Simulation summary

compound, symmetry, case, functional, remark, result
Heusler TaCo2Al(110) slab, -, 4.2 Å thick film, GGA-PBEsol, -, magnetic moment 0.00 μB per atom
tin germanide SnGe7, "C2/m, monoclinic", -, r2SCAN meta-GGA, -, lattice constant a 14.19 Å; lattice constant b 8.199 Å; lattice constant c 7.087 Å
Cd4ZnS4Te(100) slab, "Imm2, orthorhombic", 8.3 Å thick film, HSE03, -, calculated band gap 1.61 eV
CsGaCl3, P-1, -, GGA-PBEsol, -, transverse speed of sound in a polycrystal 0.982 km/s; elastic Debye temperature 101.3 K
platinum palladium silicide PtPdSi2, "P21/m, monoclinic", "(010) surface plane, 5.3 Å thick film", r2SCAN meta-GGA, -, surface energy 1.51 J/m²
hafnium titanium nickel silicide HfTi3Ni4Si4, "P-43m, cubic", -, GGA-PBEsol, -, longitudinal speed of sound in a polycrystal 6.839 km/s; transverse speed of sound in a polycrystal 3.912 km/s; elastic Debye temperature 531.8 K
intermetallic TiMo3(010) slab, "P21/m, monoclinic", 8.8 Å thick film, r2SCAN meta-GGA, -, calculated band gap 0.00 eV
nickel sulfide Ni5S8, "C2/m, monoclinic", -, GGA-PBEsol, -, density of states within about 0.4 eV of the Fermi level 0.585 states/eV per atom
Zn3S2Se(10-10) slab, "P31m, trigonal", 11.5 Å thick film, DFT-LDA, doubtful: it includes the strain energy of another functional's geometry, surface energy 0.52 J/m²
HfZrGa2, I41md, "(110) surface, 4.1 Å film", r2SCAN meta-GGA, doubtful: so small a gap may close between the k-points, calculated band gap 0.02 eV
intermetallic FeCo4Ni7(001) slab, "P-1, triclinic", 6.0 Å thick film, r2SCAN+rVV10, -, density of states within about 0.2 eV of the Fermi level 0.888 states/eV per atom; spin polarisation near the Fermi level -67.56 %; largest spin moment on one atom 3.094 μB
zirconium tungsten aluminum carbide Zr3W3Al2C4, "P3m1, trigonal", "Ti_Zr defect (site 2 of 3), 1/12 substitution", GGA-PBEsol, -, substitution energy -0.04 eV